DFT results

We ran DFT-r2SCAN on Pb2 Te3 in P1, triclinic and found that its volume is 35.0 Å3/atom. We ran DFT (LDA) on Fe5 Ir1 in Cmmm, orthorhombic (at 7.5 GPa) and found that its density of states within about 0.2 eV of the Fermi energy is 1.012 states/eV per atom, its degree of spin polarisation around EF is 18.03 % and its max. atomic spin moment ms is 2.381 μB. When eta-AuSn₄ in Ccce, orthorhombic (ε_[010] = +1%, uniaxial) is calculated with DFT (LDA), the density of states within about 0.2 eV of the Fermi energy is 0.429 states/eV per atom. We ran EAM (force field) on Ni1 Ti2 W3 in C2, monoclinic (at 6 GPa) (remark: doubtful: it relaxed to a cell whose proportions differ from the given one's by over 8%) and found that its volume is 15.5 Å3/atom. We ran PET-OMat-S (machine-learned potential) on Al2 Co5 Ti3 in P4/mmm, tetragonal (remark: without LO-TO splitting) and found that its highest phonon wavenumber at q = 0 (without LO–TO splitting) is 377 cm^-1. When Fe3 Mn1 in P4/mmm, tetragonal is calculated with MACE-MPA-0 (machine-learned potential), the volume is 11.5 Å3/atom. When Ta5Pb2C3 in R-3m is calculated with DFT-PBEsol, the volume is 14.9 Å3/atom. When C1 Cl3 F3 Ge1 in C2/m, monoclinic is calculated with r²SCAN+rVV10+SOC (remark: doubtful), the electron band mass is 2.20 m_e. We ran DFT-HSE06 on ScRhSi in Pnma and found that its volume is 15.8 Å3/atom. We ran PET-MAD-S 1.6+D3(BJ) (machine-learned potential) on At1 Br2 I1 in Cmc2₁, orthorhombic (remark: doubtful: it relaxed to a cell whose proportions differ from the given one's by over 8%) and found that its heat of formation is -0.38 eV per atom. When Fe3IrSi4 in R3 is calculated with DFT (LDA), the net magnetization is 0.14 μB/atom. We ran rev-vdW-DF2 on Bi1 In1 Se2 Te1 in R3̄m, rhombohedral and found that its theoretical band gap is 0.17 eV.